Task: estimate the ωB97X-D3(BJ) result for gaseous WOCl4(OMe2)⁺ (doublet, cation of: tetrachloro(dimethyl ether)oxotungsten).
Answer: smallest Cl-W-O angle 80 degrees, largest Cl-W-O angle 99 degrees and O-W-O angle 175 degrees

Task: estimate the ωB97X-D3(BJ) result for gaseous WOCl4(OH2)⁻ (doublet, anion of: aquatetrachlorooxotungsten).
Answer: smallest Cl-W-O angle 76 degrees, largest Cl-W-O angle 102 degrees and O-W-O angle 175 degrees